DFT results

Formula, Space group, System, Functional, Remark, Cell volume per atom [Å3/atom]
CdMnSeTe, R3m, +1% uniaxial strain along [0001], PBEsol, not the ground state, 29.1